DFT results

near-interfacial V_O defect with one S atom added, a-SiO2 on a-InGaZnO4, model #2, 0.4 angstroms inside the SiO2 (amorphous) from interface 1
functional: hybrid DFT (HSE06)
remark: one site in one model; includes a wider rearrangement of the stack; not checked against measurements
binding energy (positive if bound) relative to a free S atom (charge +2 before and after): 3.34 eV
binding energy (positive if bound) relative to a free S atom (charge +1 before and after): 3.58 eV
binding energy (positive if bound) relative to a free S atom (charge 0 before and after): 4.21 eV
binding energy (positive if bound) relative to a free S atom (Fermi level at the VBM of amorphous InGaZnO4): 4.51 eV
binding energy (positive if bound) relative to a free S atom (Fermi level at mid-gap of amorphous InGaZnO4): 3.74 eV
binding energy (positive if bound) relative to a free S atom (Fermi level at the CBM of amorphous InGaZnO4): 4.21 eV

V_O with added S near the a-Al2O3/a-InGaZnO4 interface, 0.2 angstroms inside the InGaZnO4 (amorphous) from interface 1
functional: hybrid DFT (HSE06)
remark: one site in one model; a lower structure may be missing; includes a wider rearrangement of the stack; not checked against measurements
binding energy (positive if bound) relative to a free S atom (Fermi level at the VBM of amorphous InGaZnO4): 6.50 eV
binding energy (positive if bound) relative to a free S atom (Fermi level at mid-gap of amorphous InGaZnO4): 3.88 eV

V_O with added S near the a-Al2O3/a-InGa3Zn2O8 interface, 0.3 angstroms inside the InGa3Zn2O8 (amorphous) from interface 1
functional: hybrid DFT (HSE06)
remark: one site in one model; includes a wider rearrangement of the stack; a lower structure may be missing; not checked against measurements
binding energy (positive if bound) relative to a free S atom (charge +2 before and after): 1.18 eV
binding energy (positive if bound) relative to a free S atom (Fermi level at the CBM of amorphous InGa3Zn2O8): 3.44 eV